Computed values

Within PBE0-D3(BJ)/SMD//B3LYP-D4 with no outer waters, the aqueous-phase ligand substitution [Ru(H2O)6]²⁺ + C5H7O2⁻ → [Ru(C5H7O2)(H2O)4]⁺ + 2 H2O (ligand, in any protonation state: acetylacetonate) (remark: the same calculation in ωB97M-V/SMD missed its lab check; the method's mean absolute error on like measurements is 8.8 log units; a structure keeps a stray imaginary mode) is found to have a log₁₀ K_bind (25 °C) of 20.7.
the aqueous cleavage of the Si-N bond of Si(OPO(OH)2)(OH)2-NHSiH3 (a cluster model of nitride in phosphoric acid) by HF (3 further explicit waters, etchant at 1 mol/L, associative path) was studied in ωB97M-V/C-PCM//B3LYP-D4 (remark: this method missed its lab check; ωB97M-V's Si-N barriers are far below those from measured etch rates), where its Δ‡G at 25 °C (greatest increase from the reactants or any preceding local minimum) equals 15.3 kJ/mol and its log10 of the pseudo-first-order Eyring rate constant per bond in s⁻¹ at 25 °C and 1 mol/L etchant equals 10.1.
gaseous MoCl3I (name: trichloroiodomolybdenum) was studied in binary-encounter-Bethe (BEB) theory on Hartree-Fock orbitals with an ωB97M-V threshold (remark: not checked against measurements; its ionization threshold is unsure; Hartree-Fock's electronic state may differ from DFT's), where its kiz (Maxwellian, Te = 2 eV) equals 5.4e-16 m³/s, its kiz (Maxwellian, Te = 3 eV) equals 4.1e-15 m³/s, its kiz (Maxwellian, Te = 5 eV) equals 2.6e-14 m³/s and its kiz (Maxwellian, Te = 10 eV) equals 1.3e-13 m³/s.
Within a collision-limit estimate on CCSD(T)//PBE0-D3(BJ) with Lindemann falloff, the gas-phase reaction CH3N(CH3)CH2C(CH3)O → CH3C(CH2)O + N(CH3)2 (remark: not checked against measurements) is found to have a log10 of an upper bound on the rate constant in s⁻¹ at 300 °C, in 100 Pa of N2 of -7.5.
Within transition-state theory on HSE06-D3(BJ)//r2SCAN+rVV10 with a CCSD(T) cluster correction, the etch step (*O)3Si(CH3) + HF(g) + NH3(g) → (*O)3SiF + CH4(g) + NH3(g) (HF replacing CH3, with NH3 as the proton's relay) on amorphous SiO2 surface bearing 4.1 Si-CH3 groups per square nanometer (at the Si that starts bonded to O at 1.62, O at 1.64, O at 1.67 and C at 1.85 Å, whose 1.85 Å bond breaks, 1.45 nm² cell) (remark: r2SCAN+rVV10 missed its lab check on barriers; a lower path may exist; may include the release of crowding strain; one patch of a glass that a learned potential made; one site of one small amorphous model) is found to have a log₁₀[k(25 °C)/s⁻¹] for reaction from the adsorbed complex of -28.2, a log₁₀[k(250 °C)/s⁻¹] for reaction from the adsorbed complex of -11.3 and a log₁₀[k(600 °C)/s⁻¹] for reaction from the adsorbed complex of -2.3.
the MoO2I2 + Zn(C2H5)2 → MoO2(C2H5)I + Zn(C2H5)I TS (ligand exchange, gas phase) (singlet path) was studied in ωB97X-D3(BJ), where its imaginary frequency magnitude equals 101 cm^-1 and its Hirshfeld charge of the first reactant fragment equals 0.03 e.
Within RPBE, self-diffusion in the aluminum crystal lattice (remark: the same calculation in r2SCAN missed its lab check) is found to have a migration barrier of the Al vacancy of 0.60 eV and a migration barrier of the Al self-interstitial of 0.11 eV.
columnar-ordered Sc-substituted wurtzite AlN (Sc on 25% of cation sites, filled columns parallel to the c axis) (stress-free, Al36Sc12N48 cell, single domain) was studied in PBEsol, where its elastic modulus C11 equals 312 GPa, its elastic modulus C12 equals 148 GPa, its elastic modulus C13 equals 126 GPa, its elastic modulus C33 equals 236 GPa and its elastic modulus C44 equals 99 GPa.